DFT results

formula	space group	theory	remark	result
CsTlOF2	Cmcm	HSE06 hybrid DFT	-	theoretical lowest direct bandgap 4.27 eV; mass per unit volume 5.58 g/cm3
YMoO$_4$	I4$_1$/a	r2SCANh	-	volume 12.3 Å3/atom
Li$_3$AlMo$_2$O$_6$	P1	r2SCAN+U	-	formation energy from the elements -2.33 eV/atom
sodium lithium carbonate	P1	r2SCAN meta-GGA	-	mass per unit volume 2.33 g/cm3; energy above the lowest-energy combination of other phases -4 meV atom⁻¹; cohesive energy E$_c$ 5.09 eV/atom
K2C2O5	C2	HSE06 hybrid DFT	-	theoretical lowest direct bandgap 7.10 eV
AcBiNi$_2$O$_6$	R3	r2SCAN+U	-	volume 12.6 Å3/atom
SrCa2MnN3	P21/m	r2SCAN meta-GGA	-	theoretical electronic band gap 0.00 eV
Ba3Dy4O9	R32	r2SCAN meta-GGA	-	formation energy from the elements -3.48 eV/atom
silver diphosphide	P2$_1$/c	HSEsol	-	net spin moment 0.00 Bohr magnetons per atom
KCr$_2$O$_4$	P2$_1$/m	r2SCAN+rVV10	the magnetic order is undecided	net spin moment 0.71 Bohr magnetons per atom
Pb$_2$Th$_5$O$_{12}$	C2/m	r2SCAN meta-GGA	-	volume 16.4 Å3/atom
ThAsSe	P2$_1$/c	r2SCAN meta-GGA	-	mass per unit volume 8.69 g/cm3; energy above the lowest-energy combination of other phases 7 meV atom⁻¹; D(E$_F$) 0.208 per eV per atom